DFT results

| Crystal | Symmetry | Theory | Result |
|---|---|---|---|
| Sr2TeF2 | I4/mmm | r2SCAN | average net Bader charge per Sr atom 1.61 e; average net Bader charge per Te atom -1.47 e; average net Bader charge per F atom -0.87 e |
| Co(BF4)2 | C2/c | r²SCAN+U+rVV10 | average net Bader charge per Co atom 1.58 e; average net Bader charge per B atom 2.52 e; average net Bader charge per F atom -0.83 e |
| Hf4Co3Ru | I4/mmm | r2SCAN | average net Bader charge per Hf atom 1.42 e; average net Bader charge per Co atom -1.25 e; average net Bader charge per Ru atom -1.96 e |
| Hf3Au2Zn4 | C2/m | r2SCAN | average net Bader charge per Hf atom 1.45 e; average net Bader charge per Au atom -1.58 e; average net Bader charge per Zn atom -0.30 e |
| Pb2HIO6 | P1 | r2SCAN | average net Bader charge per Pb atom 1.47 e; average net Bader charge per H atom 0.61 e; average net Bader charge per I atom 3.54 e; average net Bader charge per O atom -1.18 e |
| Mg2CdS3 | Fdd2 | r2SCAN | average net Bader charge per Mg atom 1.68 e; average net Bader charge per Cd atom 0.93 e; average net Bader charge per S atom -1.43 e |
| Tl3AgNp2S6 | C2/m | r²SCAN+rVV10 | average net Bader charge per Tl atom 0.60 e; average net Bader charge per Ag atom 0.49 e; average net Bader charge per Np atom 2.02 e; average net Bader charge per S atom -1.06 e |
| Sn2Se2S | Cmc21 | r²SCAN+rVV10 | average net Bader charge per Sn atom 1.08 e; average net Bader charge per Se atom -0.63 e; average net Bader charge per S atom -0.91 e |
| Pb4VO5(BO3) | P21/c | r2SCAN | average net Bader charge per Pb atom 1.40 e; average net Bader charge per V atom 2.22 e; average net Bader charge per B atom 2.40 e; average net Bader charge per O atom -1.28 e |
| SrIr2Al10 | Cmcm | r2SCAN | average net Bader charge per Sr atom 1.23 e; average net Bader charge per Ir atom -5.47 e; average net Bader charge per Al atom 0.97 e |
| Ba2SrSeO6 | Fm-3m | r2SCAN | average net Bader charge per Ba atom 1.59 e; average net Bader charge per Sr atom 1.58 e; average net Bader charge per Se atom 2.90 e; average net Bader charge per O atom -1.28 e |
| La3PuO6Cl3 | P21 | r²SCAN+U | average net Bader charge per La atom 2.20 e; average net Bader charge per Pu atom 2.61 e; average net Bader charge per O atom -1.16 e; average net Bader charge per Cl atom -0.75 e |
| KZn(BH4)3 | R3 | r2SCAN | average net Bader charge per K atom 0.89 e; average net Bader charge per Zn atom 1.07 e; average net Bader charge per B atom 1.78 e; average net Bader charge per H atom -0.61 e |
| Rb2SrSnO4 | I-4 | r2SCAN | average net Bader charge per Rb atom 0.84 e; average net Bader charge per Sr atom 1.58 e; average net Bader charge per Sn atom 2.30 e; average net Bader charge per O atom -1.39 e |
| Fe2RuGa | P4/mmm | r2SCAN | average net Bader charge per Fe atom 0.28 e; average net Bader charge per Ru atom -0.67 e; average net Bader charge per Ga atom 0.12 e |
| Ti5Sb3 | P63/mcm | r2SCAN | average net Bader charge per Ti atom 1.03 e; average net Bader charge per Sb atom -1.72 e |
| YNiB4 | I4/mmm | r2SCAN | average net Bader charge per Y atom 1.86 e; average net Bader charge per Ni atom -0.12 e; average net Bader charge per B atom -0.44 e |
| YZrBi | I4/mmm | r²SCAN+rVV10 | average net Bader charge per Y atom 1.45 e; average net Bader charge per Zr atom 0.49 e; average net Bader charge per Bi atom -1.94 e |
| RhPt | P4/mmm | r2SCAN | average net Bader charge per Rh atom 0.19 e; average net Bader charge per Pt atom -0.19 e |
| YHf4Ru5 | P4/mmm | r2SCAN | average net Bader charge per Y atom 1.51 e; average net Bader charge per Hf atom 1.59 e; average net Bader charge per Ru atom -1.57 e |
| ZnB3O4(OH)3 | P21/c | r2SCAN | average net Bader charge per Zn atom 1.41 e; average net Bader charge per H atom 0.64 e; average net Bader charge per B atom 2.44 e; average net Bader charge per O atom -1.52 e |
| PaPu2Zn6 | R-3m | r2SCAN | average net Bader charge per Pa atom 0.98 e; average net Bader charge per Pu atom 0.74 e; average net Bader charge per Zn atom -0.41 e |
| Ba2Sr2Ca3 | P-1 | r2SCAN | average net Bader charge per Ba atom 0.33 e; average net Bader charge per Sr atom 0.33 e; average net Bader charge per Ca atom -0.45 e |
| Pd3AuSn | Cmcm | r2SCAN | average net Bader charge per Pd atom -0.17 e; average net Bader charge per Au atom -0.34 e; average net Bader charge per Sn atom 0.86 e |
| Cs2NaAu3F12 | R-3 | r2SCAN | average net Bader charge per Cs atom 0.95 e; average net Bader charge per Na atom 0.91 e; average net Bader charge per Au atom 1.54 e; average net Bader charge per F atom -0.62 e |
| CaYCuS3 | P21/m | r2SCAN | average net Bader charge per Ca atom 1.55 e; average net Bader charge per Y atom 2.00 e; average net Bader charge per Cu atom 0.38 e; average net Bader charge per S atom -1.31 e |
| RhPd2In3 | P4/mmm | r2SCAN | average net Bader charge per Rh atom -0.70 e; average net Bader charge per Pd atom -0.61 e; average net Bader charge per In atom 0.64 e |
| Ra2EuBiO6 | R-3 | r2SCAN | average net Bader charge per Ra atom 1.62 e; average net Bader charge per Eu atom 2.06 e; average net Bader charge per Bi atom 2.57 e; average net Bader charge per O atom -1.31 e |
| Ba4Ti2IrO10 | Cmce | r2SCAN | average net Bader charge per Ba atom 1.60 e; average net Bader charge per Ti atom 2.25 e; average net Bader charge per Ir atom 1.61 e; average net Bader charge per O atom -1.25 e |
| Pd14ZnAl | P4/mmm | r2SCAN | average net Bader charge per Pd atom -0.17 e; average net Bader charge per Zn atom 0.59 e; average net Bader charge per Al atom 1.85 e |
| Ac2ZnSnO6 | P21/c | r2SCAN | average net Bader charge per Zn atom 1.37 e; average net Bader charge per Ac atom 2.28 e; average net Bader charge per Sn atom 2.50 e; average net Bader charge per O atom -1.41 e |
| rhenium triiodide | P21/m | r²SCAN+rVV10 | average net Bader charge per Re atom 0.68 e; average net Bader charge per I atom -0.23 e |